First-principles data

We ran DFT-PBEsol on W2Nb5TiC4 (Pm, #6) (uniaxial [001] strain of +1.6%) and found that its cell parameter a is 4.825 angstrom, its unit-cell parameter b is 3.043 angstrom, its cell length c is 10.85 angstrom, its calculated density is 9.672 g/cc, its avg. NN distance rNN is 2.136 angstrom and its shortest bond length from Nb to its first coordination sphere is 2.151 angstrom.
When Al2GaP3 (P-3m1, #164) is calculated with PET-OMat-S (machine-learned potential), the volume per atom is 16.6 A^3/atom.
When AlGa2P3 (I-4m2, #119) (at 2 gigapascals) is calculated with DFT-PBE (remark: without LO-TO splitting), the highest-frequency Γ mode without LO–TO splitting is 446 cm⁻¹.
When a 2D slab of PtHfSSe3 (biaxial in-plane strain ε = +3%) is calculated with DFT-PBEsol (remark: doubtful), the E_vac − E_CBM is 4.90 eV.
When InCoFeMn (F-43m, #216) is calculated with PET-OMat-S (machine-learned potential), the volume per atom is 13.4 A^3/atom.
We ran DFT (LDA) on BaCuHfO4 (I4mm) (at 8 GPa) (remark: doubtful) and found that its D(E) averaged from about 0.2 eV below to about 0.2 eV above EF is 0.108 states/eV per atom.
We ran DFT-PBEsol on Zr3CN2 (Immm, #71) (uniaxial [001] strain of -1%) and found that its maximum first-shell N–neighbour separation r_max is 2.303 angstrom and its average Poisson strain is 0.230 %.
We ran PET-MAD-S 1.6 (machine-learned potential) on ordered Ga0.25Al0.75N (Pm, #6) (uniaxial [100] strain of -3%) and found that its strain energy Es is 9.810 meV atom⁻¹ and its axial stress under uniaxial loading (tensile positive) is -9.549 GPa.
We ran DFT-PBE on B1 RbBr and found that its static k value is 5.7. In experiments on it, the static permittivity is 5 (at 2 MHz).
We ran optB86b-vdW on Pb2Co3Fe3C2 (Pmmm, #47) and found that its net spin moment is 0.11 μB per atom.
We ran MACE-MPA-0 (machine-learned potential) on NiIrMnNb (Pmm2, #25) (+1% strain along the [100] axis, no transverse cell relaxation) and found that its strain energy Es is 1.273 meV atom⁻¹ and its axial stress under uniaxial loading (tensile positive) is 2.816 GPa.
When Li4Mn3O6F (C2/m) is calculated with DFT-r2SCAN, the net spin moment is 0.00 μB per atom.